Calculated properties

HfPt2 (Cmcm) / HSE06 / lowest optical phonon frequency at Γ (imaginary shown as negative) 43.79 1/cm
Hf-Ir-Pd compound Hf2IrPd (I4/mmm) / r2SCAN (remark: without LO-TO splitting) / highest Γ-point phonon frequency 142 1/cm
Sb2Te (P4/nmm) / r2SCAN+D3(BJ) / theoretical density 6.469 g/cm³ / average nearest-neighbor distance ⟨dNN⟩ 3.005 Å / length of lattice vector a 3.793 Å / cell parameter along the c axis 13.24 Å / d_avg (Sb site to first-shell neighbours) 3.676 Å
Al2CO (I-42d) / PBEsol (remark: without LO-TO splitting) / highest Γ-point phonon frequency 802 1/cm
Mg-Sc-Cu compound MgScCu2 (Fm-3m) / PBEsol / enthalpy of formation -0.2 eV atom⁻¹
Mg-Sc-Al compound MgSc2Al (Fm-3m) / LDA / calculated bandgap energy 0.0 eV
MgIn2Te4 (P-42m) / PBEsol / ΘD (elastic) 163.8 K
Ta2W2Cu (C2/m) / EAM (force field) (remark: without LO-TO splitting) / highest Γ-point phonon frequency 214 1/cm